First-principles data

According to r²SCAN, Ag8In8AsTe7S7At (space group P1) has a density of 5.61 g/cm³ and an energy above competing phases of 47 meV/atom. At the r²SCAN level, Hf6Tl4B3 (space group P-3m1) shows a density of 12.52 g/cm³, an energy above competing phases of -13 meV/atom, a cohesive energy of 5.41 eV/atom and a states at Fermi level of 0.40 per eV per atom. At the r²SCAN level, thortveitite-type calcium pyroarsenate shows a density of 3.59 g/cm³, an energy above competing phases of 9 meV/atom and a cohesive energy of 4.98 eV/atom. According to r²SCAN, OsSi2 (space group Cmce) has a density of 9.66 g/cm³, an energy above competing phases of -105 meV/atom and a cohesive energy of 6.30 eV/atom. Measurements on OsSi2 (Cmce) find a density of 9.66 g/cm³ (orthorhombic).